Compound, Symmetry, Functional, Remark, Result
CsKAg2Te2, P-3m1, r2SCAN, -, r2SCAN-calculated ε_inf 6.49
Na2Ni3O5, C2/m, r2SCAN+U, the magnetic order is undecided, maximum on-site magnetic moment 1.42 μB; saturation magnetisation μ_0M_s 0.24 T; magnitude of the spin polarisation P at the Fermi energy 100 %; E(lowest non-FM order) − E(FM) -30 meV per magnetic atom